Crystal & Symmetry & System & Theory & Remark & Result & experimental value \\
\hline
GeSe2 & Fdd2 & (010) surface, 9.7 Å film & DFT (LDA) & - & electron affinity (EA) 4.69 eV & - \\
TiO2(010) surface & Pnma & 7.5-Å-thick slab & DFT (LDA) & doubtful: it includes the strain energy of another functional's geometry & surface energy γ 0.57 J m⁻² & TiO2 (rutile, P42/mnm): mean surface energy = 2.2 J/m² (surface enthalpy) \\
NbMoN2 & P-6m2 & substitutional W impurity at the Mo site (W_Mo), 1 out of 9 & r2SCAN+rVV10 & - & energy of substitution 0.37 eV & - \\
NbPtS4 & - & two-dimensional structure & DFT-PBE & - & mean density of states in a window of roughly ±0.4 eV centred on EF 0.488 states/eV per atom & - \\
In2AlGaO6 & Cm & - & DFT (LDA) & - & electron effective mass m* 0.25 m_0 & - \\
MgO & P42/mnm & - & DFT-PBE & - & cell length a 5.568 Å; lattice parameter c 3.294 Å; mass density 2.622 g/cc; average distance from each atom to its closest neighbor 1.972 Å; shortest nearest-neighbor distance 1.972 Å & MgO (Fm-3m): density = 3.5 g/cm³ (pore-free) \\
ferroelectric LiTaO3 & R3c & neutral Li-on-Ta antisite (Li_Ta), 40-site supercell & DFT-PBEsol & - & total magnetic moment per cell 0.032 Bohr magnetons; largest on-site spin moment 0.002 Bohr magnetons & - \\
1T-HfS2 & - & two-dimensional structure, 2-layer slab & DFT-r2SCAN & - & valence band maximum below the vacuum level 6.64 eV & - \\